| Crystal | Space group | System | Functional | Remark | Result | expt. |
|---|---|---|---|---|---|---|
| TiGe | F-43m, no. 216 | - | GW (G₀W₀@PBE) | doubtful: the step to a band edge, which was taken from another method's bands, may not hold here | theoretical E_gap 0.52 eV | - |
| HfZr2VN4 | Pmm2 | +2.4% uniaxial strain along [010] | PET-OMat-S (machine-learned potential) | - | elastic strain energy 8.463 meV/atom; uniaxial stress (tension positive) 9.630 GPa | - |
| GaSbS3 | - | atomically thin sheet | HSE03 | - | theoretical E_gap 1.24 eV | - |
| BaSrTi2O6 | Imm2 | - | DFT-PBEsol | doubtful | mh* (harmonic average over directions) 1.184 mₑ | - |
| Sb3N5 | Cmcm, no. 63 | +2.4% uniaxial strain along [001] | DFT-PBEsol | - | elastic strain energy 5.873 meV/atom; uniaxial stress (tension positive) 5.674 GPa | - |
| ordered In0.5Ga0.5Sb | F-43m, no. 216 | - | DFT-PBE | doubtful: it includes the strain energy of another functional's geometry | ΔHf -0.11 eV atom⁻¹ | - |
| hcp nickel | P6_3/mmc, no. 194 | +3% biaxial strain in the (0001) plane, other dimensions held | DFT-PBEsol | - | mean nearest-neighbour (NN) spacing 2.479 Å; shortest bond length from Ni to its first coordination sphere 2.479 Å; maximum first-shell bond length around nickel 2.520 Å | - |
| AgCo3 | P-6m2, no. 187 | - | PET-OMat-S (machine-learned potential) | - | wavenumber of the lowest-lying optical phonon at the Brillouin zone centre (negative if imaginary) 60.24 cm^-1 | - |
| Cu3Ni3Co2 | P4mm, no. 99 | - | EAM (force field) | - | VRH shear modulus G 66.08 GPa; polycrystalline Young's modulus (Hill) 172.7 GPa; stiffness matrix element C11 271.6 GPa; stiffness matrix element C12 63.06 GPa; stiffness matrix element C13 122.4 GPa; stiffness matrix element C33 182.4 GPa | - |
| A15 V3Ga | Pm-3n | at 8 GPa | MACE-MPA-0 (machine-learned potential) | - | V/N 12.8 Å^3/atom | - |
| CrScNaO4 | P2_1, no. 4 | - | DFT-r2SCAN | - | largest on-site spin moment 2.120 Bohr magnetons | - |
| YGaIn4N6 | Cm, no. 8 | - | DFT-r2SCAN | - | crystallographic density Dx 6.368 g/cm^3; mean nearest-neighbour (NN) spacing 2.079 Å; unit-cell edge length a 6.124 Å; unit cell dimension b 10.59 Å; c 5.643 Å; β (conventional cell) 90.03 degrees | - |
| FeBa2TeO6 | P4/mmm, no. 123 | P4/mmm order with 33% unlike pairs | BLYP+U | - | net magnetization 0.47 Bohr magnetons per atom | - |
| B2 ZrRu | Pm-3m | - | MACE-MPA-0 (machine-learned potential) | without LO-TO splitting | maximum zone-center phonon frequency (no LO-TO splitting) 162 cm^-1 | - |
| zinc blende aluminum phosphide | F-43m, no. 216 | -0.8% biaxial strain in the (110) plane | DFT-PBE | - | ε(0) 10.3 | unstrained AlP (F-43m): static permittivity = 9.8 (300 K) |
| GeSc2Sb2Te7 | P3m1, no. 156 | - | rev-vdW-DF2 | - | mh* (harmonic average over directions) 0.292 mₑ | - |